{"formula": "orthorhombic ErInO3", "sg": "Ibca", "xc": "r2SCAN meta-GGA", "theoretical density [g/cm3]": 7.98, "energy above the lowest-energy combination of other phases [meV atom⁻¹]": 33}
{"formula": "TlAgBi2SnSe5", "sg": "R3m", "xc": "r2SCAN+rVV10", "theoretical density [g/cm3]": 7.66, "energy above the lowest-energy combination of other phases [meV atom⁻¹]": 13, "cohesive energy of the solid [eV/atom]": 3.18}
{"formula": "hexagonal WSi2", "sg": "P6_3/mmc", "xc": "rev-vdW-DF2", "theoretical density [g/cm3]": 8.47, "energy above the lowest-energy combination of other phases [meV atom⁻¹]": 378, "D(EF) [per eV per atom]": 0.16, "experiment": "WSi2 (C11b, I4/mmm): density 9.9 g/cm³"}
{"formula": "orthorhombic PrNi5P2", "sg": "Immm", "xc": "r2SCAN meta-GGA", "theoretical density [g/cm3]": 7.73, "energy above the lowest-energy combination of other phases [meV atom⁻¹]": 13, "D(EF) [per eV per atom]": 0.74}
{"formula": "orthorhombic MoCoB", "sg": "Pnma", "xc": "r2SCAN meta-GGA", "theoretical density [g/cm3]": 9.11, "energy above the lowest-energy combination of other phases [meV atom⁻¹]": 5, "cohesive energy of the solid [eV/atom]": 5.90, "D(EF) [per eV per atom]": 0.26}
{"formula": "rhombohedral TiFe8Ru2Si9", "sg": "R-3m", "xc": "DFT (PBEsol)", "theoretical density [g/cm3]": 7.27, "energy above the lowest-energy combination of other phases [meV atom⁻¹]": 31, "D(EF) [per eV per atom]": 0.18}
{"formula": "Tl3VO4", "sg": "Imm2", "xc": "r2SCAN meta-GGA", "theoretical density [g/cm3]": 7.68, "energy above the lowest-energy combination of other phases [meV atom⁻¹]": 7, "cohesive energy of the solid [eV/atom]": 4.46}
{"formula": "trigonal CaTiSiF2", "sg": "P3m1", "xc": "r2SCAN meta-GGA", "theoretical density [g/cm3]": 3.23, "energy above the lowest-energy combination of other phases [meV atom⁻¹]": 680, "cohesive energy of the solid [eV/atom]": 4.82}
{"formula": "trigonal Sc4GaGe3O4", "sg": "P3m1", "xc": "r2SCAN meta-GGA", "theoretical density [g/cm3]": 4.82, "energy above the lowest-energy combination of other phases [meV atom⁻¹]": 164, "cohesive energy of the solid [eV/atom]": 5.68, "D(EF) [per eV per atom]": 0.14}
{"formula": "orthorhombic Mn3B4", "sg": "Immm", "xc": "r2SCAN meta-GGA", "theoretical density [g/cm3]": 6.07, "energy above the lowest-energy combination of other phases [meV atom⁻¹]": 20, "cohesive energy of the solid [eV/atom]": 5.31, "D(EF) [per eV per atom]": 0.26, "experiment": "density 5.99 g/cm³ (X-ray density)"}
{"formula": "hexagonal ordered W0.5Mo0.5S2", "sg": "P-6m2", "xc": "r2SCAN+rVV10", "theoretical density [g/cm3]": 6.24, "energy above the lowest-energy combination of other phases [meV atom⁻¹]": 0, "cohesive energy of the solid [eV/atom]": 5.40}
{"formula": "chalcopyrite TlAgS2", "xc": "r2SCAN+rVV10", "theoretical density [g/cm3]": 6.18, "energy above the lowest-energy combination of other phases [meV atom⁻¹]": 20, "cohesive energy of the solid [eV/atom]": 3.12}
{"formula": "orthorhombic NbCuSi", "sg": "Pnma", "xc": "r2SCAN meta-GGA", "theoretical density [g/cm3]": 7.33, "energy above the lowest-energy combination of other phases [meV atom⁻¹]": 23, "cohesive energy of the solid [eV/atom]": 5.50, "D(EF) [per eV per atom]": 0.11}
{"formula": "RuTa3Se8", "sg": "Imm2", "xc": "vdW-DF3-opt2", "theoretical density [g/cm3]": 8.38, "energy above the lowest-energy combination of other phases [meV atom⁻¹]": 11, "D(EF) [per eV per atom]": 0.50}
{"formula": "Cr3Rh2O12", "sg": "R-3", "xc": "r2SCAN+U", "theoretical density [g/cm3]": 3.73, "energy above the lowest-energy combination of other phases [meV atom⁻¹]": 42}
{"formula": "orthorhombic AlAs", "sg": "Pbam", "xc": "r2SCAN meta-GGA", "theoretical density [g/cm3]": 3.63, "energy above the lowest-energy combination of other phases [meV atom⁻¹]": 43, "cohesive energy of the solid [eV/atom]": 3.81, "experiment": "AlAs (F-43m): cohesive energy 3.78 eV per atom; AlAs (cubic, F-43m): density 3.76 g/cm³ (300 K)"}
{"formula": "rhombohedral Hf3O2", "sg": "R-3c", "xc": "r2SCAN meta-GGA", "theoretical density [g/cm3]": 13.59, "energy above the lowest-energy combination of other phases [meV atom⁻¹]": 159, "cohesive energy of the solid [eV/atom]": 7.10, "D(EF) [per eV per atom]": 0.13}
{"formula": "rhombohedral Tl2PbO2", "sg": "R-3m", "xc": "r2SCAN meta-GGA", "theoretical density [g/cm3]": 9.97, "cohesive energy of the solid [eV/atom]": 3.33}
{"formula": "monoclinic BaEuF4", "sg": "P2_1/m", "xc": "r2SCAN meta-GGA", "theoretical density [g/cm3]": 6.22, "energy above the lowest-energy combination of other phases [meV atom⁻¹]": 25, "cohesive energy of the solid [eV/atom]": 5.40}
{"formula": "monoclinic MgHf2N3", "sg": "C2/m", "xc": "r2SCAN meta-GGA", "theoretical density [g/cm3]": 10.42, "energy above the lowest-energy combination of other phases [meV atom⁻¹]": 29, "cohesive energy of the solid [eV/atom]": 6.55, "D(EF) [per eV per atom]": 0.21}
{"formula": "K2HfWO6", "sg": "Fm-3m", "xc": "r2SCAN+rVV10", "theoretical density [g/cm3]": 6.95, "cohesive energy of the solid [eV/atom]": 6.25}
{"formula": "wurtzite BeO", "xc": "r2SCAN meta-GGA", "theoretical density [g/cm3]": 3.02, "energy above the lowest-energy combination of other phases [meV atom⁻¹]": -2959, "cohesive energy of the solid [eV/atom]": 6.28, "experiment": "density 3.01 g/cm³ (theoretical density), cohesive energy 1172 kJ/mol (heats of formation)"}
{"formula": "triclinic SnBi3Sb6", "sg": "P1", "xc": "r2SCAN+rVV10", "theoretical density [g/cm3]": 7.63, "energy above the lowest-energy combination of other phases [meV atom⁻¹]": 16, "cohesive energy of the solid [eV/atom]": 2.78, "D(EF) [per eV per atom]": 0.27}
{"formula": "Ta2AuC", "sg": "P63/mmc", "xc": "DFT (PBEsol)", "theoretical density [g/cm3]": 16.38, "energy above the lowest-energy combination of other phases [meV atom⁻¹]": -6, "D(EF) [per eV per atom]": 0.47}
{"formula": "tetragonal LuHfPt2Sn2", "sg": "I-42d", "xc": "r2SCAN meta-GGA", "theoretical density [g/cm3]": 12.23, "energy above the lowest-energy combination of other phases [meV atom⁻¹]": 14, "cohesive energy of the solid [eV/atom]": 5.86, "D(EF) [per eV per atom]": 0.63}
{"formula": "orthorhombic Sc2PdSi3", "sg": "Pmmn", "xc": "r2SCAN meta-GGA", "theoretical density [g/cm3]": 4.57, "energy above the lowest-energy combination of other phases [meV atom⁻¹]": 71, "cohesive energy of the solid [eV/atom]": 5.13, "D(EF) [per eV per atom]": 0.44}
{"formula": "Ti2NbTe6", "sg": "P-31m", "xc": "r2SCAN+rVV10", "theoretical density [g/cm3]": 6.43, "energy above the lowest-energy combination of other phases [meV atom⁻¹]": 24, "cohesive energy of the solid [eV/atom]": 4.20, "D(EF) [per eV per atom]": 0.59}
{"formula": "hexagonal Pd3As2Se", "sg": "P6_3/mmc", "xc": "r2SCAN meta-GGA", "theoretical density [g/cm3]": 8.52, "energy above the lowest-energy combination of other phases [meV atom⁻¹]": 75, "cohesive energy of the solid [eV/atom]": 3.73, "D(EF) [per eV per atom]": 0.61}
{"formula": "monoclinic Ti4TaN5", "sg": "C2/m", "xc": "r2SCAN meta-GGA", "theoretical density [g/cm3]": 7.54, "energy above the lowest-energy combination of other phases [meV atom⁻¹]": 52, "cohesive energy of the solid [eV/atom]": 6.84, "D(EF) [per eV per atom]": 0.43}
{"formula": "Zr2TiB6", "sg": "P6/mmm", "xc": "r2SCAN meta-GGA", "theoretical density [g/cm3]": 5.62, "energy above the lowest-energy combination of other phases [meV atom⁻¹]": 17, "cohesive energy of the solid [eV/atom]": 6.98, "D(EF) [per eV per atom]": 0.11}
{"formula": "monoclinic BaSr2HgHf2Zr2O12", "sg": "C2", "xc": "r2SCAN meta-GGA", "theoretical density [g/cm3]": 7.49, "energy above the lowest-energy combination of other phases [meV atom⁻¹]": 38, "cohesive energy of the solid [eV/atom]": 6.50}
{"formula": "orthorhombic Fr2ZrO3", "sg": "Cmce", "xc": "DFT (PBEsol)", "theoretical density [g/cm3]": 6.41, "energy above the lowest-energy combination of other phases [meV atom⁻¹]": 66}